DFT results

* the reaction RuO4* → RuO3* + O* on Ru(10-15) precovered with 8.9 CO per nm², 1.35 nm² cell: r²SCAN+rVV10//rev-vdW-DF2 (remark: the same calculation in rev-vdW-DF2 missed its lab check on clean surfaces' barriers; the layer rearranges into a higher form than its reference, and a lower one may exist; the barrier may be too high, as the path starts above the reactants' lowest state; the search may have missed a lower arrangement of the layer; the saddle is mainly another motion than the bond's breaking) forward barrier Ea,fwd, referenced to the adsorbed reactant 0.17 eV
* amorphous In-Ga oxide (In:Ga = 1:5), Ga atom (bonded to 4 O; to 5 O without the defect; 2.15 Å from the defect) at an O vacancy holding one H (charge +1; as H on metal; the missing O was bonded to 3 Ga; nearest metals Ga at 1.8 Å, Ga at 2.0 Å, Ga at 2.1 Å, Ga at 3.1 Å and Ga at 3.6 Å): r²SCAN (remark: such values missed their lab check; a learned potential made the glass) ⁷¹Ga quadrupolar coupling constant C_Q -20.3 MHz, η (EFG) 0.68
* β-Ga₂O₃, V_Ga-S_O pair, mean bond lengths 1.84 Å to the 4 O neighbours of the Ga site and 1.87 Å to the 3 Ga neighbours of the O site, net magnetization 0 μB at charge +1 and 1 μB at charge 0: r²SCAN + one-dimensional multiphonon theory with HSE06 coupling (remark: one charge is never the lowest (negative U); the same atoms are lower as another defect; it has rearranged away from the named sites; from an extrapolated curve; other routes probably dominate; such values missed their lab check badly, and real capture can be far faster) electron capture cross-section σn at 300 K via direct multiphonon emission, defect charge q = +1 before capture 1.5e-24 cm²
* SiTi in No. 62, Au_Si defect: RPBE on r²SCAN geometries (remark: not checked against measurements) solution energy of Au relative to bulk Au and bulk Si 1.43 eV